crystal	system	functional	remark	result
non-crystalline InGaZnO4	Zn atom (with a share of the trapped electrons; neighbours O at 1.92, 1.96 and 2.01 Å; nearest metal In at 2.63 Å; 2.15 Å from the defect) at an O vacancy holding one H (charge -1; as H on metal; the missing O was bonded to 2 In and 1 Zn; nearest metals In at 1.9 Å, Zn at 2.2 Å, In at 2.2 Å, Ga at 3.3 Å and Ga at 3.6 Å)	LAK ΔSCF on r²SCAN geometries	not checked against measurements; a learned potential made the glass; it may ionize in a larger cell; metals trap two of the electrons, and in HSE06 such forms are almost never as stable as charge +1; includes a lasting rearrangement of the glass; without the cell's charged background, about 0.2 eV higher per unit of positive charge	Zn 2p binding energy relative to the average for zinc in the defect-free film -0.58 eV
the reaction COH* → CO* + H* on Si-terminated MnP-type RhSi(011) (axes b < a < c)	-	RPBE//rev-vdW-DF2	not checked against measurements	reaction energy at infinite separation of the adsorbed species -1.42 eV